monoclinic ZrO₂, nearest-neighbor v_O–Sr_Zr pair, charge -1, spin 1/2, on the O site with 3 Zr at a mean 2.09 Å, about C1 symmetry, nucleus: O with 4 Zr at 2.17 to 2.33 Å, 2.18 Å from the atom with the most spin | HSE06 | local p-channel spin population (PAW-sphere projection) 0.015 electrons
an intermediate of the gas-phase ligand exchange YCp3 + AlCl3 → YCp2Cl + AlCpCl2, singlet, with both the old and the new bonds | PW6B95-D3(BJ)//ωB97X-D3(BJ) (remark: not checked against measurements) | enthalpy relative to the separated reactants at 298 K -123.4 kJ/mol
hexagonal GaN, nearest-neighbor Zn_Ga–Sc_Ga pair, charge state 0, total spin 1/2, point group approx. Cs | DD-PBE0 on HSE06 geometries | summed spin population Σρ(Ga) -0.03 electrons | summed spin population Σρ(N) 0.98 electrons | summed spin population Σρ(Sc) 0.01 electrons | summed spin population Σρ(Zn) 0.04 electrons
TiB₂ [#191], structure type AlB₂, shear plane (0001), shear direction [11̄00], other σij = 0 | r2SCAN | Ti-B bond length (most elongated bond of this type) under a shear strain of 0% 2.376 Å | Ti-B bond length (most elongated bond of this type) under a shear strain of 1.4% 2.393 Å | Ti-B bond length (most elongated bond of this type) under a shear strain of 3.5% 2.420 Å | Ti-B bond length (most elongated bond of this type) under a shear strain of 7% 2.468 Å | Ti-B bond length (most elongated bond of this type) under a shear strain of 10.5% 2.520 Å | Ti-B bond length (most elongated bond of this type) under a shear strain of 14% 2.575 Å
surface-fluorinated (1̄11)-oriented monoclinic HfO₂ (fluorine areal density 18.3 nm⁻²), F atom (in F3S, which has no bond to the surface; bonded to S; one of 3 alike) of reacted SF4 (split into F3S (with no bond to the surface) and F (on Hf)), coverage 0.76 × 10¹⁴ cm⁻² | r²SCAN ΔSCF on r²SCAN+rVV10 geometries (remark: its lab check passed, but had no case like this; the surface is metastable, as it has a lower form; other products may be lower) | F 1s binding energy (referenced to the vacuum level of the adsorbate-free surface, calibrated to one measured line) 695.92 eV
alpha-quartz SiO₂, nearest-neighbor Hᵢ–P_Si pair, spin state with total moment 0 μB for defect charge +2 and 1 μB for defect charge +1 | HISS (remark: it has rearranged away from the named sites; one charge is never the lowest (negative U); the pair isn't bound at some charges; one vibration describes it poorly; such barriers missed their lab check, and real ones can be far lower) | classical hole capture barrier at charge +1 from the configuration coordinate diagram 0.04 eV
diamond-cubic Ge [Fd-3m], Na on Ge's site, charge -3, Na relaxed off the site, like an interstitial beside a vacancy, no free-carrier scattering, 1e20 defects/cm³ | r²SCAN + T-matrix and Boltzmann transport (remark: this method missed its lab check on dopants that give free carriers; rough, as an atom is too loosely held to be harmonic) | mode-averaged phonon-defect scattering rate at ν = 0.5 THz 0.25 ns⁻¹ | mode-averaged phonon-defect scattering rate at ν = 1 THz 5.4 ns⁻¹ | mode-averaged phonon-defect scattering rate at ν = 1.5 THz 70 ns⁻¹ | mode-averaged phonon-defect scattering rate at ν = 2 THz 140 ns⁻¹ | mode-averaged phonon-defect scattering rate at ν = 3 THz 97 ns⁻¹ | mode-averaged phonon-defect scattering rate at ν = 4 THz 82 ns⁻¹
reaction Rh(acac)(CO)2* + H* → Rh(CO)2* + Hacac* on Rh(111), Hacac: acetylacetone (enol), acac: acetylacetonate | harmonic transition-state theory on r²SCAN+rVV10//rev-vdW-DF2 (remark: the same calculation in rev-vdW-DF2 missed its lab check on barriers; a ligand is bound by another atom than usual; the saddle is only one stage's, and another may be higher; DFT didn't follow the whole path; the slab's lower magnetic state isn't used) | log10 of the reverse rate constant in s⁻¹ at 300 °C, per site at unit coverages 4.4
amorphous In-Ga-Zn oxide (In:Ga:Zn = 5:1:6), O atom (bonded to 4 In; 3.71 Å from the defect) at an O vacancy with one H 3.2 Å away (charge -1; as H on metal; the missing O was bonded to 1 In, 1 Ga and 1 Zn; the metals nearest to the vacant site are In at 1.7 Å, In at 2.0 Å, In at 2.3 Å, Zn at 2.3 Å and Zn at 3.7 Å) | r2SCAN (remark: such values missed their lab check; a learned potential made the glass; the structure isn't a minimum in HSE06; metals trap two of the electrons, and in HSE06 such forms are almost never as stable as charge +1) | ¹⁷O quadrupolar coupling constant C_Q -2.47 MHz | EFG asymmetry parameter η 0.30
w-AlN, nearest-neighbor O_N–Hf_Al pair, charge -1, spin 1/2, about Cs symmetry, nucleus: Al with 3 N at 1.94 to 1.96 Å, 2.7 Å from the atom with the most spin | PBEsol on HSE06 geometries (remark: the isotropic part lacks core polarization) | isotropic hyperfine parameter a for ²⁷Al -51.2 MHz | ²⁷Al anisotropic hyperfine constant b (A∥ = a + 2b) -4.78 MHz
amorphous Al₂O₃ film on amorphous In₃GaZn₂O₈, O atom (bonded to 2 Al at 1.75 to 1.91 Å and 1 In at 2.21 Å; 2.5 Å from the defect's centre; 0.9 Å into the amorphous Al2O3 from the interface) at an O vacancy (charge 0; 0.1 Å into the amorphous In3GaZn2O8 from the interface) in a stack | PBEsol ΔSCF on HSE06 geometries (remark: atoms' shifts narrowly missed their lab check; one small model of the interface; not converged with the cell's size) | ΔBE(O 1s) vs. the interior mean of defect-free amorphous Al₂O₃ -0.52 eV | initial-state term of the O 1s XPS chemical shift, measured from the mean peak position within the amorphous Al₂O₃ layer of the model without the defect 0.32 eV | final-state relaxation component of the oxygen 1s photoemission shift from the average line inside the amorphous Al₂O₃ before the defect is introduced -0.84 eV
Ge(OH)₃-GeH₃ + F⁻ + NH₄⁺ in water, Ge-Ge bond cleavage (cluster model of germanium), extra explicit H2O: 3, etchant: 1 mol/L, preassociated, mechanism: associative | PBE0-D3(BJ)/SMD//B3LYP-D4 (remark: this method missed its lab check) | Gibbs free energy change from the separated reactants to the product complex at 25 °C 52.0 kJ/mol
bare CoSi2(111), ending in a Si-Co-Si trilayer, ordered monolayer of the carboxylic acid C9H18O2 (R-COOH → RCOO* + ½ H2, R = octyl) | BEEF-vdW on rev-vdW-DF2 geometries (remark: not checked against measurements; a small difference, which magnifies errors) | ΔE_rxn per additional molecule for a coverage change from 3.28 to 4.10 nm⁻² (exothermic if negative) -3.0 eV
the reaction Co(acac)2* → Co(acac)* + acac* on Co/Si-terminated CoSi(100) precovered with 1.9 acac per nm², 1.56 nm² cell, acac: acetylacetonate | harmonic transition-state theory on rev-vdW-DF2 (remark: this method missed its lab check on clean surfaces' barriers; a lower path may have been missed; only an estimate, as no saddle converged; may be too fast, as any rise to the separated fragments isn't counted) | log10 of the forward rate constant in s⁻¹ at 200 °C -15.5 | log10 of the forward rate constant in s⁻¹ at 300 °C -10.8 | log10 of the forward rate constant in s⁻¹ at 400 °C -7.4 | base-10 logarithm of the reaction probability per incident gas molecule at 300 °C, if not blocked by the layer -21.5
the gas-phase ligand exchange Ir(hfac)(CO)2 + AlCl3 → IrCl(CO)2 + Al(hfac)Cl2, hfac: hexafluoroacetylacetonate | ωB97M-V//ωB97X-D3(BJ) (remark: not checked against measurements) | reaction enthalpy ΔHr (298 K) -18.1 kJ/mol | reaction Gibbs energy ΔrG at 100 °C and 1 bar -25.4 kJ/mol | reaction Gibbs energy ΔrG at 200 °C and 1 bar -27.0 kJ/mol | reaction Gibbs energy ΔrG at 300 °C and 1 bar -28.6 kJ/mol | reaction Gibbs energy ΔrG at 400 °C and 1 bar -30.1 kJ/mol
cubic Y₂O₃, Oᵢ center, overall spin moment 0 μB when the defect charge is 0, 1 μB when it is -1, metastable arrangement when it is 0 | DD-r²SCAN (remark: a lower electronic state was found; one charge is never the lowest (negative U); one vibration describes it poorly; the host also self-traps holes; from an extrapolated curve; such barriers missed their lab check, and real ones can be far lower) | hole capture barrier from Marcus theory (initial charge state -1) 0.09 eV
C [#227], nearest-neighbor Mg_C–Al_C pair, charge +1, spin 1, about C3v symmetry, nucleus: C with 4 C at 1.53 to 1.54 Å, 2.39 Å from the atom with the most spin, mean of 6 alike | DD-PBE0 on HSE06 geometries | A_iso(¹³C) 10.8 MHz | dipolar ¹³C hyperfine coupling constant T (A∥ = a_iso + 2T) 2.34 MHz | ∫(ρ↑ − ρ↓) dV over the atom's Voronoi cell 0.033 electrons
bulk ZnO (P63mc) in which thallium occupies 6.25% of the zinc positions (impurity density 2.6×10²¹ cm⁻³), neutral dopants in a periodic supercell, undoped r2SCAN lattice parameters, without SOC | r2SCAN (remark: the same calculation in HSE06 missed its lab check) | calculated energy gap change due to doping, between the band edges of host character -0.691 eV
pyridine adsorbed on hydroxylated α-Al2O3(1-102), with 4.1 terminal OH and 4.1 bridging OH per nm², coverage 0.82 per nm², intact | r²SCAN+rVV10 | surface preparation energy (distortion to the adsorption geometry) 0.56 eV | ΔE_def of the adsorbate 0.03 eV | E_int between the deformed adsorbate and surface -2.22 eV | non-local dispersion part of the adsorption energy -0.38 eV
the reaction Al(iPr-amd)* → Al* + iPr-amd* on Al/Cu-terminated θ-CuAl2(101), iPr-amd: N,N'-diisopropylacetamidinate | harmonic transition-state theory on r²SCAN+rVV10//rev-vdW-DF2 (remark: the same calculation in rev-vdW-DF2 missed its lab check on barriers; the saddle has no imaginary mode on a rigid slab; the surface itself rearranges) | log10 of the forward rate constant in s⁻¹ at 200 °C 4.4 | log10 of the forward rate constant in s⁻¹ at 300 °C 5.7 | log10 of the forward rate constant in s⁻¹ at 400 °C 6.6 | log10 of the reverse rate constant in s⁻¹ at 300 °C, per site at unit coverages 6.1
hydroxylated anatase TiO₂(001) surface (4.7 terminal OH/nm²), surface Ti atom (bonded to 5 O, and to Cl of the adsorbate; 1.6 Å below the adsorbate-free surface's top heavy atom; one of 3 alike) beside intact adsorbed ZrCl4, coverage 0.78 × 10¹⁴ cm⁻² | r²SCAN ΔSCF on r²SCAN+rVV10 geometries (remark: its lab check passed, but had no case like this; the real surface's full reconstruction is left out; its calibration, in a metal, may not carry over; less sure, as electrons probably drifted into a level that the hole pulls down; less sure for a transition metal in a compound) | Ti 2p3/2 binding energy (referenced to the vacuum level of the adsorbate-free surface, calibrated to one measured line) 463.35 eV
bilayer of α-In2Se3-type In2Te3 (fourfold side down) on α-In2Se3-type In2Te3 (fourfold side up) sliding from AcBbA BaAcB to AcBbA CbBaC stacking, stacking written from the bottom layer up, anion sites capitalized | r²SCAN+rVV10 (remark: not checked against measurements) | in-plane lattice constant held at the single-layer value 4.324 Å | absolute value of the vacuum potential step across an isolated α-In₂Se₃-type In₂Te₃ layer held at this lattice 1.005 V | interlayer binding energy (in AcBbA CbBaC stacking) 14.96 meV/Å² | peak interlayer shear stress (out of AcBbA CbBaC stacking) 313 MPa
bare Cu(111), Cl atom (bonded to 3 Cu of the surface; one of 2 alike) of the adsorbed product of the step SiH2Cl* → SiH2* + Cl* (earlier: SiH2Cl2 dissociates at its bond to Cl), coverage 1.14 per nm² | PBEsol ΔSCF on r²SCAN+rVV10 geometries (remark: its lab check passed, but had no case like this; the product may have lower forms) | Cl 2p3/2 core-level binding energy (CLBE, Fermi-level reference, aligned to one measured peak) 198.32 eV
W(110) without adsorbates, one impact of a neutral 25 eV O atom, impacting along the normal, in-plane distances 0.87 Å from the uppermost W and 0.84 Å from an W 2.1 Å below the top, at 0 K, when the force on the projectile peaks | r2SCAN (remark: not checked against measurements; one trajectory, not a mean) | potential energy V (zero for the slab at rest with the projectile far away) 10.39 eV
4H-SiC [P63mc], La on C's site, 4H polytype, hexagonal (h) C site, charge +2, 1 unpaired electron, La relaxed off the site, no free-carrier scattering, 1e20 defects/cm³, averaged over directions | PBEsol (partly with r²SCAN force constants) + T-matrix and Boltzmann transport (remark: the same calculation in r2SCAN missed its lab check on dopants that give free carriers; the defect's scattering is probably a little low; leaves out scattering by the defect's spin or reorientation; from a small supercell, whose images affect the defect strongly; sensitive to a small gap between the defect's levels) | lattice thermal conductivity κL at 300 K for a boundary mean free path of 20 nm 20.5 W/(m K) | lattice thermal conductivity κL at 300 K for a boundary mean free path of 100 nm 37.4 W/(m K) | lattice thermal conductivity κL at 300 K for a boundary mean free path of 1000 nm 53.4 W/(m K)
Zr-doped α-Ga₂O₃ (space group R-3c), 1.56% Zr on the Ga sublattice, 6.5×10²⁰ cm⁻³, neutral dopants in a periodic supercell, undoped r2SCAN lattice parameters, without SOC | LAK on r²SCAN geometries (remark: not checked against measurements) | number of free electrons per dopant atom 1
amorphous InGaZnO_x (In/Ga/Zn molar ratio 1/1/2), O atom (bonded to 1 In and 2 Zn; 2.48 Å from the defect) at an O vacancy (charge +2; the missing O was bonded to 2 In and 2 Zn; nearest metals Zn at 2.3 Å, In at 2.3 Å, In at 2.4 Å, Zn at 2.9 Å and Zn at 3.2 Å) | r2SCAN (remark: such values missed their lab check; a learned potential made the glass; includes a lasting rearrangement of the glass) | ¹⁷O quadrupolar coupling constant C_Q -4.29 MHz | EFG asymmetry parameter η 0.30
Al₇BN₈ [#8], Fe_B center, ordered alloy | r²SCAN with HSE06 band edges (remark: such peaks were too low in GaN; this method missed its lab check on levels) | Eem (radiative h⁺ capture, initial charge -1) 2.58 eV
h-BN [#194], nearest-neighbor Hᵢ–O_N pair, at the measured lattice, charge +1, spin 1/2, about Cs symmetry, nucleus: B with 1 H at 1.35 Å, 2 N at 1.45 Å and 1 O at 1.55 Å, 1.35 Å from the atom with the most spin | PBEsol on HSE06 geometries | isotropic hyperfine parameter a for ¹¹B 9.58 MHz | axial part b of the boron-11 hyperfine tensor (where A∥ = a + 2b) 11.3 MHz | ¹¹B quadrupolar coupling constant CQ -1.93 MHz | ∫(ρ↑ − ρ↓) dV over the atom's Voronoi cell 0.057 electrons
MoP [P-6m2], free-standing 0.65 nm thick (11-20) film, 4 atomic layers, with 5.6 H atoms/nm² adsorbed in an ordered layer on the top face, 300 K, current along [0001] | RPBE on rescaled r²SCAN geometries (remark: not checked against measurements; functionals differ widely on its moments) | ballistic conductance per unit width for a Fermi level shift of -0.2 eV 5.37 G₀/nm | ballistic conductance per unit width for a Fermi level shift of -0.1 eV 5.34 G₀/nm | ballistic conductance per unit width for a Fermi level shift of +0.1 eV 4.87 G₀/nm | ballistic conductance per unit width for a Fermi level shift of +0.2 eV 5.56 G₀/nm
rutile MgF₂ [#136], Ba_Mg center, best-case growth conditions for incorporation, μ_Ba = -1.15 eV and μ_Mg = 0 eV with the elemental standard states as zero | r²SCAN with HSE06 band edges (remark: not converged with the cell's size; not checked against measurements) | charge-state 0 formation energy (EF at the VB maximum) 2.86 eV
non-crystalline In₂O₃, O atom (bonded to 4 In at 2.09 to 2.27 Å) (the lower in coupling of 2 such), undefected host, quenched structure no. 7 | r2SCAN (remark: such values missed their lab check; a learned potential made the glass) | ¹⁷O quadrupolar coupling constant C_Q -1.91 MHz | EFG asymmetry parameter η 0.43